H_i point defect near the interface of a-HfO2 on a-Al2O3, 2.7 Å from interface 1 in a-HfO2, bonded to 1 O for q = +1 and to 2 Hf for q = -1, E_F at the VBM of a-HfO2, relative to H2 molecules | HSE (remark: one site in one model; not checked against measurements) | formation energy (charge -1): 4.07 eV
one Si atom on freestanding graphene perforated by a six-carbon, single-hexagon pore, where the atom lands | r²SCAN+rVV10 | distance from the sheet's mid-plane: 0.35 Å | Bader charge of Si: 1.41 e | magnetic moment in the PAW sphere of Si: 0.04 μB | shortest distance from the guest Si to the sheet's C: 1.90 Å | largest displacement of an atom of the sheet: 0.15 Å
amorphous In-Ga-Zn oxide (In:Ga:Zn = 1:3:6), Zn atom (bonded to 4 O; 3.93 Å from the defect) at an O vacancy with one H 3.6 Å away (charge -1; as H on metal; the missing O was bonded to 4 Zn; the metals nearest to the vacant site are Zn at 1.6 Å, In at 1.6 Å, Zn at 1.9 Å, Zn at 3.3 Å and Zn at 3.5 Å) | r²SCAN (remark: not checked against measurements; a learned potential made the glass; metals trap two of the electrons, and in HSE06 such forms are almost never as stable as charge +1; without the cell's charged background, about 0.2 eV higher per unit of positive charge; with the core hole its sign may differ) | initial-state Zn 1s binding-energy shift (relative to its element's mean in the defect-free film): -0.04 eV | initial-state Zn 1s binding-energy shift (relative to the same atom without the defect): 0.13 eV
sinoite (Si2N2O), N_O–B_Si pair, charge 0, spin 1, about C1 symmetry, nucleus: O with 2 Si at 1.62 to 1.63 Å, 4.86 Å from the atom with the most spin | r²SCAN on HSE06 geometries | quadrupole coupling eQVzz/h of ¹⁷O: -5.16 MHz | net spin on the atom (in its Voronoi cell): 0.006 electrons
AlMe2(OiPr) adsorbed on bare β-Ga2O3(010), coverage 0.73 per nm², reacted: split into AlC4H10O (on Ga and O) and CH3 (on Ga), 1 Al-C bond opened | RPBE-D3//r²SCAN+rVV10 (remark: not checked against measurements; counts from the monomer, though the vapour can be largely dimers; the surface is metastable, as it has a lower form; other products may be lower) | reactive adsorption energy from the gas (negative if exothermic): -5.50 eV
reaction Ti(cyclo[CCHCHCHCH])(N(CH3)2)3* → Ti(N(CH3)2)3* + cyclo[CCHCHCHCH]* on Si/Ti-terminated C54-TiSi2(131) (axes a < b < c) | RPBE//rev-vdW-DF2 (remark: an adsorbate's ring lies on the surface, and has nearly left its metal; the barrier may be too low, as DFT didn't follow the whole path) | activation barrier from the adsorbed reactant: 0.55 eV
cubic AlSb (F-43m), O_Sb at the ISF on the (111) plane, defect charge of +1 | r²SCAN (VASP) (remark: not checked against measurements; uncertain by about 0.005 eV from the potential step across the fault) | segregation energy (on the site nearest the fault plane, negative if bound, from the side of the polar fault on which the guest's energy is lower): -0.029 eV | segregation energy (on the lowest site near the fault, negative if bound, from the side of the polar fault on which the guest's energy is lower): -0.038 eV
substrate-free Hf0.5Zr0.5O2 film 6 cation layers thick, cut parallel to the (010) plane of the antipolar Pbca crystal, indexed using lattice parameters 10.0, 5.2 and 5.1 Å, alternating planes of hafnium and zirconium, uptake of 5 H2O per 51 Å² cell on each face | r²SCAN+rVV10 (remark: not checked against measurements; the bare film is only metastable; some molecules are loosely bound and turn easily; sensitive to the arrangement of H) | change in ionisation energy from the bare film (from the bulk band edge, mean of both faces): -2.70 eV
wurtzite-type ZnO with sodium substituted on 8.33% and aluminum on 8.33% of the cation sites, zero pressure, single Zn40Na4Al4O48 SQS realization, uniform (no nucleation or domain walls) switching through the layered hexagonal structure | HSE06 on r²SCAN+rVV10 geometries | calculated band gap (at the transition state): 2.7 eV
bare Ta(110), Cl atom (in Cl3W; bonded to W, and to 3 Ta of the surface; one of 3 alike) of the adsorbed product of the step WCl4* → WCl3* + Cl* (earlier: WCl5 dissociates at its bond to Cl), coverage 0.81 per nm² | r²SCAN+rVV10 (remark: the product may have lower forms) | bond length Cl-W: 2.54 Å | shortest bond length Cl-Ta (to the surface): 2.61 Å | longest bond length Cl-Ta (to the surface): 2.83 Å | height above the adsorbate-free surface's top heavy atom: 2.0 Å
dissociation of adsorbed SiH3Cl into adsorbed SiH2Cl and adsorbed H on the Si-terminated (011) surface of IrSi (b < a < c setting) precovered with 19.1 Ir per nm², lateral cell area: 1.57 nm² | harmonic transition-state theory on RPBE//rev-vdW-DF2 (remark: it may split as it lands; the saddle is mainly another motion than the bond's breaking) | log10 of the forward rate constant in s⁻¹ (200 °C): 10.1 | log10 of the forward rate constant in s⁻¹ (300 °C): 10.4 | log10 of the forward rate constant in s⁻¹ (400 °C): 10.7
clean Pt(111) surface, surface Pt atom (bonded to 9 Pt, and to C of the adsorbate; 0.2 Å above the adsorbate-free surface's top heavy atom) beside the adsorbed product of the step AlMe2* → AlMe* + Me* (earlier: AlMe3 monomer dissociates at its bond to Me), surface coverage 0.94 nm⁻² | RPBE ΔSCF on r²SCAN+rVV10 geometries (remark: its lab check passed, but had no case like this; one Me had left the Al atom beforehand, which the equation doesn't show; the program warned about the relaxation's electronic state; the product may have lower forms) | core-level Pt 4f7/2 binding energy (from the Fermi level, calibrated to one measured line): 71.33 eV | core-level Pt 4f7/2 binding-energy shift (relative to the substrate's own line): 0.27 eV
amorphous In-Ga-Zn-O (In:Ga:Zn = 3:1:1), O atom (bonded to 2 In and 1 Ga; 2.68 Å from the defect) at interstitial H (charge -1; as H on metal; nearest metals Zn at 1.6 Å, In at 2.0 Å, In at 2.7 Å, Ga at 3.1 Å and In at 3.4 Å) | r²SCAN (remark: not checked against measurements; a learned potential made the glass; usually not the lowest form at this charge; without the cell's charged background, about 0.2 eV higher per unit of positive charge; with the core hole its sign may differ) | initial-state O 1s binding-energy shift (relative to its element's mean in the defect-free film): -0.53 eV | initial-state O 1s binding-energy shift (relative to the same atom without the defect): -0.20 eV
ferroelectric orthorhombic (Pca2_1) Hf0.5Zr0.5O2(001) sandwiched between short-circuited Si-terminated CoSi2(001) electrodes, 8 cation planes thick, ordered alloy, fluorite-type CoSi2 strained to fit the film, abrupt single-domain model, polarization counted from cubic fluorite, with 1/2 F added for each outermost cation at its top interface, polarized toward the top interface | RPBE on r²SCAN+rVV10 geometries (remark: the same calculation in HSE06 missed its lab check; the electrode is strained by up to 5.1%) | electron barrier (interface that the polarization points away from): 1.35 eV | electron barrier (interface that the polarization points toward): 1.36 eV | hole barrier (interface that the polarization points away from): 2.78 eV | hole barrier (interface that the polarization points toward): 2.77 eV
ferroelectric LiTaO3 (R3c), Pb on Ta's site | HSE | distance from the Pb atom to its nearest neighbour, O (charge +3): 2.04 Å | displacement of the Pb atom from the lattice site (charge +3): 0.11 Å | distance from the Pb atom to its nearest neighbour, O (charge -1): 2.08 Å | displacement of the Pb atom from the lattice site (charge -1): 0.01 Å | distance from the Pb atom to its nearest neighbour, O (charge -3): 2.29 Å | displacement of the Pb atom from the lattice site (charge -3): 0.20 Å
amorphous In-Ga-Zn-O (In:Ga:Zn = 1:4:1), Ga atom (bonded to 4 O at 1.83 to 1.93 Å), sample 5, generated by quenching, no defect introduced | LAK on r²SCAN geometries (remark: such values missed their lab check; a learned potential made the glass; the sign means little, as η is near 1) | quadrupole coupling C_Q of ⁷¹Ga: -15.5 MHz
gas-phase ligand-exchange reaction Cu(acac)2 + SiH2I2 → Cu(acac)I + SiH2IOC(CH3)(CHC(CH3)(O)), acac: acetylacetonate | r²SCAN-D4//ωB97X-D3(BJ) (remark: not checked against measurements; part of the path wasn't followed, so the barrier may be higher) | transition-state enthalpy at 298 K (relative to the separated reactants, doublet path): 34.6 kJ/mol
the reaction CF* → C* + F* on Ru(0001) precovered with 5.9 I per nm², 1.02 nm² cell | RPBE//rev-vdW-DF2 | activation barrier from the adsorbed reactant: 1.20 eV | reverse activation barrier from the separately adsorbed products: 1.26 eV | energy of the transition state less that on the clean surface, both relative to the gas: 0.75 eV
w-AlN with 6.25% Hf and 2.08% compensating vacancies on the cation sublattice, (0001)-oriented film at -2% epitaxial strain, biaxial, one Al44Hf3N48 special quasirandom structure, uniform switching through the hexagonal layered (h-BN-type) phase | r²SCAN (remark: the same calculation in r2SCAN+rVV10 missed its lab check; real films switch at far lower fields) | intrinsic coercive field from the path's steepest slope (forward): 39.5 MV/cm | intrinsic coercive field from the path's steepest slope (backward): 39.5 MV/cm
rutile TiO2 with 2 Ti replaced by In and 1 by Mo in a supercell of 16 formula units, minimum-energy configuration among those examined, symmetry P1, at zero applied stress | r²SCAN+rVV10 (remark: not checked against measurements; the rutile cell can't hold a distortion that may lower it) | largest displacement of O from its ideal site: 0.22 Å
V_O+H complex in a-InAlO with In:Al = 2:1, site mean | HSE (remark: a learned potential made the glass; not checked against measurements) | lowest single-hop barrier (charge +1, from H on metal to a hydroxyl): 1.10 eV
ZrN (Fm-3m), dissolved Fe, rich limits set by the pure elements or spontaneous vacancies, ignoring other compounds | optB86b-vdW on r²SCAN geometries (remark: the same calculation in r2SCAN missed its lab check) | equilibrium activation energy of diffusion by Zr vacancies, from its most stable site (Zr-rich): 6.71 eV | equilibrium activation energy of diffusion by N vacancies, from its most stable site (Zr-rich): 2.74 eV | equilibrium activation energy of diffusion by Zr vacancies, from its most stable site (N-rich): 2.87 eV | equilibrium activation energy of diffusion by N vacancies, from its most stable site (N-rich): 10.18 eV
bare TiN(100), ordered monolayer of C6H6O (R-OH → RO* + ½ H2, R = phenyl), 3.2 molecules per nm², 2 per cell | rev-vdW-DF2 (remark: a ring has leant over, and binds through its carbons) | mean number of bonds to the surface: 2.5 per molecule | mean bond length from the molecule's O to the surface's Ti: 1.96 Å | mean bond length from the molecule's C to the surface's Ti: 2.81 Å
clean Cu(111) surface, surface Cu atom (bonded to 9 Cu, and to Nb of the adsorbate; level with the adsorbate-free surface's top heavy atom) beside intact adsorbed NbF5, surface coverage 1.14 nm⁻² | r²SCAN on r²SCAN+rVV10 geometries | Bader charge of Cu (ground state): -0.12 e | Bader charge of Cu (with the core hole, counting its charge): 0.34 e
amorphous In-Ga oxide (In:Ga = 1:1), O atom (bonded to 1 In and 2 Ga; 3.90 Å from the defect) at an O vacancy holding one H (charge -1; as H on metal; the missing O was bonded to 2 In and 1 Ga; nearest metals Ga at 1.5 Å, In at 1.8 Å, In at 2.3 Å, Ga at 3.0 Å and Ga at 3.3 Å) | r²SCAN (remark: such values missed their lab check; a learned potential made the glass; it may ionize in a larger cell; metals trap two of the electrons, and in HSE06 such forms are almost never as stable as charge +1) | quadrupole coupling C_Q of ¹⁷O: 5.87 MHz | field-gradient asymmetry η: 0.31
a-GaZnO (Ga:Zn = 1:5), O atom (bonded to 3 Zn; 3.72 Å from the defect) at interstitial H (charge -1; as H on metal; nearest metals Zn at 1.6 Å, Zn at 1.8 Å, Zn at 3.1 Å, Zn at 3.2 Å and Ga at 3.3 Å) | r²SCAN (remark: such values missed their lab check; a learned potential made the glass; usually not the lowest form at this charge) | quadrupole coupling C_Q of ¹⁷O: 4.72 MHz | field-gradient asymmetry η: 0.27
cubic ordered Ga0.25Al0.75P (P-43m), Pb_Al, chemically ordered alloy | DD-RSH-CAM (remark: spin-orbit coupling matters here, and is left out; a lower state may be missing; this method missed its lab check) | transition level above valence band (+1/0): 2.02 eV | transition level below conduction band (+1/0): 0.44 eV
amorphous GeS2, reaction Ge-S + HCl → Ge-Cl + H-S of one molecule with one Ge-S bond, at one 2.21 Å bond picked as typical, with the attacked Ge bonded to 4 S, and the leaving S to 2 Ge at an angle of 98° to the bond | PBE0-D3(BJ) on r²SCAN+rVV10 geometries (remark: not checked against measurements; a learned potential made the glass) | energy of the molecule beside the bond before it reacts (relative to the free gas and the empty glass): 0.16 eV
CH3NH* → CH3N* + H* on θ-CuAl2(101) (Al/Cu-terminated) | optB88-vdW//rev-vdW-DF2 (remark: the same calculation in rev-vdW-DF2 missed its lab check) | activation barrier from the adsorbed reactant: 1.34 eV
an extra Pt atom in amorphous Ru46W28N26, relaxed from the largest voids, mean over sites | r²SCAN (remark: a learned potential made the glass) | Bader charge of Pt (at the easiest hop's saddle): -0.43 e | Bader volume of Pt (at the easiest hop's saddle): 18.8 Å³ | magnetic moment of Pt (at the easiest hop's saddle): 0 μB | distance from Pt to its nearest atom (at the easiest hop's saddle): 2.32 Å
ZrSi2 (Cmcm), free-standing 3.96 nm thick (010) film, 26 atomic layers, both faces Si-terminated and cut 2.14 Å above the next Zr layer | PBEsol on rescaled r²SCAN geometries | density of states at the Fermi level: 0.323 states/(eV atom)
HfO2 on Si(001), added O atom (bonded to 1 Si at 1.60 Å and 1 Hf at 2.08 Å with an angle of 162°; 0.6 Å into the amorphous HfO2 from the interface) at a Si dangling bond (backed by three Si) with added O (charge -1; 0.1 Å into the amorphous HfO2 from the interface) in a stack | HSE (remark: one small model of the interface) | intrinsic-atomic-orbital (IAO) charge of O (ground state): -0.87 e